At the DFT (r2SCAN) level, MgCdZn3Se5 (space group R3m) shows a volume of 25 Å3/atom.